Computed values

DFT (r2SCAN) run on ScPd14Ga (P4/mmm) finished: N(EF) = 0.95 per eV per atom
DFT (r2SCAN) run on YPd5Si (P4/mmm) finished: N(EF) = 0.14 per eV per atom